First-principles data

AlNi9Ge2 [P4/mmm, No. 123] | r2SCAN meta-GGA (remark: metallic, and in good metals electrons carry most of the heat) | bulk-to-shear modulus ratio 2.05 | P-wave velocity VP 6.28 km/s | S-wave velocity VS 3.42 km/s | mean acoustic wave velocity 3.81 km/s | Debye temperature θD 510 K | κ_min 1.5 W/(m·K)